At the HSE06 with spin–orbit coupling level, holes in the valence band of Cd1 Mg2 O3 in Cc shows a Seebeck coefficient at 600 K (doping 1e+18 per cm³) of 803 μV/K, a Seebeck coefficient at 600 K (doping 1e+19 per cm³) of 605 μV/K, a Seebeck coefficient at 600 K (doping 1e+20 per cm³) of 407 μV/K and a Seebeck coefficient at 600 K (doping 1e+21 per cm³) of 211 μV/K.

At the r²SCAN with spin–orbit coupling level, electron transport in cubic perovskite strontium metasilicate shows a Seebeck coefficient at 900 K (doping 1e+18 per cm³) of -498 μV/K, a Seebeck coefficient at 900 K (doping 1e+19 per cm³) of -302 μV/K and a Seebeck coefficient at 900 K (doping 1e+20 per cm³) of -127 μV/K.

According to HSE06 with spin–orbit coupling, electron transport in Ba4 In1 O8 Ta1 in Cmmm has a Seebeck coefficient at 600 K (doping 1e+18 per cm³) of -572 μV/K, a Seebeck coefficient at 600 K (doping 1e+19 per cm³) of -377 μV/K, a Seebeck coefficient at 600 K (doping 1e+20 per cm³) of -204 μV/K and a Seebeck coefficient at 600 K (doping 1e+21 per cm³) of -81 μV/K.

At the PBEsol+U level, CuV3O8 in Cm shows a static dielectric constant of 20.5.